At the PBEsol level, Cu3Ni3Cd2 (Pmmm, #47) shows a lowest optical phonon at the zone centre (negative if imaginary) of 96.37 cm⁻¹.
According to PBEsol+DMFT, Fe3Mn2Pt4Ag3 (P2/m, #10) has a largest lasting moment of a d shell in the paramagnet of 3.823 μB and a largest instantaneous moment of a d shell of 3.934 μB.
At the GFN1-xTB (tight binding) level, ordered Ga0.4Al0.6P (Cm, #8) (-1.5% [100] uniaxial strain) shows an energy relative to the unstrained cell of 1.757 meV/atom and a uniaxial stress, positive in tension of -1.757 GPa.
According to DD-r²SCANH, carbon diselenide (P4_2/mnm, #136) (under an applied pressure of 2 GPa) has a calculated band gap of 2.7 eV.